Computed values

We ran r2SCAN+rVV10 on a T-phase (P42/nmc) ZrO₂ (110) film with 8 layers of metal ions and vacuum on both sides (Miller indices based on a 3.6 × 3.6 × 5.2 Å unit cell, relaxed in-plane lattice constants, areas taken before relaxation, unpassivated) (remark: not checked against measurements; the k-mesh can miss a band edge) and found that its ionisation energy (mean of both faces) is 7.62 eV, its electron affinity (mean of both faces) is 3.79 eV and its calculated band gap (counting any surface states) is 3.84 eV.
When the gas-phase reaction AlMe2Cl(C2H4) → AlMe2Cl + C2H4 is calculated with ωB97M(2)//PBE0-D3(BJ) (remark: this method missed its lab check; a ligand is only loosely held), the bond dissociation enthalpy at 298 K is 35.3 kJ/mol.
We ran LAK on r2SCAN geometries on an O atom (neighbours Ga at 1.81 Å (which has 3 O), Ga at 1.88 Å (4 O), Ga at 1.97 Å (5 O); 1.96 Å from the defect) at an O vacancy holding one H (charge 0; as H on metal; the missing O was bonded to 3 Ga; nearest metals Ga at 1.6 Å, Ga at 1.7 Å, Ga at 1.9 Å, Zn at 3.2 Å and Ga at 3.3 Å) in gallium zinc oxide (amorphous, 5 Ga per 1 Zn) (remark: a learned potential made the glass; this form is never the stable one in HSE06) and found that its net s spin on the atom (in its PAW sphere) is 0.005 electrons and its net p spin on the atom (in its PAW sphere) is 0.082 electrons.
When an isolated Co adatom on Pd(100) is calculated with transition-state theory on RPBE with PBEsol's prefactor (remark: the same calculation in r2SCAN+rVV10 missed its lab check on barriers; the slab's magnetism may be an artefact; the prefactor is assumed, and may be tenfold off), the rate per path of exchange with a surface atom (25 °C) is 6000 s⁻¹, the rate per path of exchange with a surface atom (100 °C) is 360000 s⁻¹, the rate per path of exchange with a surface atom (250 °C) is 3.8e+07 s⁻¹ and the rate per path of exchange with a surface atom (400 °C) is 5.1e+08 s⁻¹.
When the band of the Si-H stretch of SiH bonded to Cl and two Si (one mode per cell) at the reacting site before the step Cl* + H* → HCl(g) (with one atom from each of two neighbouring top atoms that aren't dimerised (SiH-Cl and GeH-H); each site atom also has an outer H) on otherwise H-terminated Si(001)-2×1 (cell area 2.4 nm²) is calculated with rev-vdW-DF2, the harmonic wavenumber is 2086 cm-1.
We ran PBE0-D3(BJ)//ωB97X-D3(BJ) on the gas-phase dissociative ionization e⁻ + SiEt2Cl2 → SiEtCl2⁺ + C2H5 + 2 e⁻ (remark: not checked against measurements) and found that its thermochemical threshold energy at 0 K is 10.84 eV.
When CF₃CF₂CFCF₂CF₂CF₃⁻ formation by electron attachment to gas-phase C₆F₁₄ with loss of a neutral fluorine atom (parent molecule: perfluorohexane) is calculated with B2GP-PLYP-D3(BJ)//ωB97X-D3(BJ) (remark: not checked against measurements), the thermochemical threshold energy at 0 K is 1.91 eV.
When a surface Rh atom (bonded to H and 9 Rh, and to C of the adsorbate; 0.1 Å above the adsorbate-free surface's top heavy atom) beside reacted ZnEt2 (split into C2H5Zn (on Rh) and C2H5 (on Rh)) on adsorbate-free Rh (111) facet (1.01 nm⁻² coverage) is calculated with RPBE ΔSCF on r2SCAN+rVV10 geometries (remark: its lab check passed, but had no case like this; other products may be lower), the core-level Rh 3d5/2 binding energy (from the Fermi level, calibrated to one measured line) is 306.99 eV and the core-level Rh 3d5/2 binding-energy shift (relative to the substrate's own line) is -0.23 eV.
When substitutional Cl on the S site in freestanding 1T-ZrS₂ monolayer is calculated with HSE06 (remark: depends on the cell's size; a lower bound, as the guest's own compounds aren't counted; not checked against measurements), the formation energy when neutral (Zr-rich, with Cl from Cl2 gas) is -2.76 eV and the formation energy when neutral (S-rich, with Cl from Cl2 gas) is -0.12 eV.
We ran r2SCAN on r2SCAN+rVV10 geometries on a W atom (in Cl4W; bonded to 4 Cl, and to O of the surface) of the adsorbed product of the step O-H* + WCl5 → O-WCl4* + HCl on α-cristobalite SiO2(101) with 4.9 single silanols per nm² (coverage 0.61 per nm²) (remark: the product may have lower forms) and found that its Bader charge of W (ground state) is 2.35 e, its Bader charge of W (with the core hole, counting its charge) is 2.12 e, its local spin moment of W (ground state) is 0.79 μB, its local spin moment of W (with the core hole) is 0.74 μB and its adsorbate's gain of Bader electrons with the core hole (which overstates the charge transfer) is 0.32.
We ran r2SCAN on a free-standing 1.04 nm thick (100) film of RhAl in Pm-3m (7 atomic layers, both faces Al-terminated, 300 K, current along [010], by projection on atomic spheres) (remark: the relaxation wasn't fully converged; magnetic here, unlike the bulk, perhaps spuriously; functionals differ widely on its moments) and found that its share of the ballistic conductance (layer 1 from the top, Al) is 7.7 %, its share of the ballistic conductance (layer 2 from the top, Rh) is 31.5 %, its share of the ballistic conductance (layer 3 from the top, Al) is 2.0 % and its share of the ballistic conductance (layer 4 from the top, Rh) is 17.5 %.
We ran HSE06 on a two-Si-backed N dangling-bond trap near the Si₂N₂O-on-Si(001) interface (4.7 Å into a-Si₂N₂O from interface 2 (EF = E_VBM of Si, μ set by H₂ molecules)) (remark: one site in one model; not checked against measurements) and found that its formation energy from the H-passivated site (charge 0) is 2.86 eV and its formation energy from the H-passivated site (charge -1) is 2.53 eV.
When the reaction [C5H6O2]H* + RuCpEt(CO)2 → [C5H6O2]Ru(C5H5)(CO)2* + C2H6 (RuCpEt(CO)2 = dicarbonyl(cyclopentadienyl)(ethyl)ruthenium) at a full inhibitor layer of acetylacetone (enol) (bound by Hacac → C5H7O2* + ½ H2; 2.5 per nm²) on bare (0001) face of ruthenium (surface cell area 1.57 nm², p = 10 Pa) is calculated with transition-state theory on r2SCAN+rVV10 (remark: not checked against measurements; an upper limit; with estimated vibrations), the log10 of the prefactor of the reaction from the adsorbed state in s⁻¹ (250 °C) is 11.1 and the log10 of the rate constant of the reaction from the adsorbed state in s⁻¹ (250 °C) is -7.6.
When gaseous RuF2(OH) (name: difluoro(hydroxo)ruthenium) is calculated with binary-encounter-Bethe (BEB) theory on Hartree-Fock orbitals with an ωB97M-V threshold (remark: not checked against measurements; Hartree-Fock's electronic state may differ from DFT's), the total electron-impact ionization cross section at 100 eV is 7.93 Å², the total electron-impact ionization cross section at 200 eV is 7.16 Å², the total electron-impact ionization cross section at 500 eV is 4.68 Å² and the total electron-impact ionization cross section at 1000 eV is 2.97 Å².
When an O atom (bonded to C and Hf, and to Ti of the surface; one of 4 alike) of intact adsorbed Hf(OMe)4 on clean TiN(100) surface (0.86 nm⁻² coverage) is calculated with r2SCAN on r2SCAN+rVV10 geometries, the Bader charge of O (ground state) is -1.26 e.
We ran HSE06 on GaCu₂Sr in R3̄m, #166 (remark: not checked against measurements) and found that its Fermi surface area summed over both spins is 25.4 Å⁻², its mean Fermi velocity is 9.59 ×10⁵ m/s and its density of states at the Fermi level is 0.440 states/(eV atom).
When c-CH(CH₃)CH₂CH₂CH₂CH₂ on Al₃Sc(111) with mixed Al/Sc termination is calculated with rev-vdW-DF2 (remark: this method missed its lab check), the adsorption energy (negative if bound) is -0.55 eV and the formation energy (against CH4(g) and H2(g)) is 3.45 eV.
When a free-standing 0.46 nm thick (111) film of W in Im-3m (5 atomic layers, 300 K, current along [1-21]) is calculated with r2SCAN (remark: not checked against measurements; very sensitive to the Fermi level), the ballistic conductance per width is 2.13 G₀/nm, the ballistic conductance per cross-sectional area is 0.361 ×10¹⁵ S/m², the ratio to the bulk's ballistic conductance per area is 0.437 and the ratio to the bulk's conductivity (at the same constant relaxation time) is 0.182.
We ran ωB97M-V//ωB97X-D3(BJ) on gaseous BMeEt (name: ethyl(methyl)boron) and found that its B 2p share of the extra electron's orbital in the relaxed anion is 47 %, its B 2s share of the extra electron's orbital in the relaxed anion is 20 %, its H 1s share of the extra electron's orbital in the relaxed anion is 12 %, its share of the extra electron's orbital in the relaxed anion that lies outside the free atoms' occupied shells is 16 % and its root-mean-square radius of the extra electron's orbital in the relaxed anion is 2.2 Å.
We ran B2GP-PLYP-D3(BJ)//ωB97X-D3(BJ) on the gas-phase dissociation GaMe(tBu) → Ga(tBu) + CH3 (remark: not checked against measurements) and found that its bond dissociation energy at 0 K is 1.43 eV.
When an O atom (bonded to 2 In and 2 Zn at 1.94 to 2.14 Å) in InGaZnO₄ quenched into the amorphous state at 3 K ps⁻¹ (quenched structure 4, no defects) is calculated with HSE06 on r2SCAN geometries (remark: such values missed their lab check; a learned potential made the glass), the quadrupole coupling C_Q of ¹⁷O is -2.33 MHz.
We ran r2SCAN on an In atom (bonded to 5 O and 1 H; to 5 O without the defect; 1.79 Å from the defect) at interstitial H (charge -1; as H on metal; nearest metals Ga at 1.7 Å, In at 1.8 Å, Zn at 2.7 Å, In at 3.2 Å and In at 3.3 Å) in a-InGaZnO (In:Ga:Zn = 3:1:1) (remark: such values missed their lab check, which had only other elements; a learned potential made the glass; usually not the lowest form at this charge) and found that its quadrupole coupling C_Q of ¹¹⁵In is -266 MHz and its field-gradient asymmetry η is 0.81.
We ran ωB97X-D3(BJ) on the pre-reactive complex for the protonolysis reaction Al(CH₃)₂Cl + HCOOH → Al(HCOO)(CH₃)Cl + CH₄ in the gas phase (singlet spin state) and found that its entropy at 298 K and 1 bar relative to the separated reactants is -174.3 J/(mol K), its Cl-H distance (additional bond between the two reactants) is 1.98 Å, its Cl-H Mayer bond order (additional bond between the two reactants) is 0.20 and its total Hirshfeld charge on the first reactant's atoms is -0.20 e.
We ran PBE0-D3(BJ)/SMD//B3LYP-D4 on the aqueous cleavage of the Si-Sb bond of SiH2(OH)-SbH2 (a cluster model of antimony-doped silicon) by HF2⁻ (with 3 extra explicit water molecules and 1 M etchant, via an associative route) (remark: this method missed its lab check) and found that its Gibbs energy of the reactant complex relative to the separated reactants (25 °C) is 15.2 kJ/mol, its Gibbs energy of the first intermediate relative to the separated reactants (adduct, 25 °C) is 34.8 kJ/mol, its Gibbs energy of the second intermediate relative to the separated reactants (with the bond broken and a new group on the center, 25 °C) is 18.4 kJ/mol, its Gibbs energy of the third transition state relative to the separated reactants (H transfer, 25 °C) is 30.8 kJ/mol and its Gibbs energy of the product complex relative to the separated reactants (25 °C) is -56.0 kJ/mol.